Calculated properties

a 3-layer stack of α-In2Se3-type In2S3 (fourfold side down) in AbBcA BaAcB AbBcA stacking, sites lettered from the bottom, anions in capitals
functional: rev-vdW-DF2 with spin-orbit coupling
remark: not checked against measurements; rough, as the gap is nearly or fully closed
share of the conduction band minimum on layer 2 from the bottom: 0.00 %
share of the conduction band minimum on layer 3 from the bottom: 99 %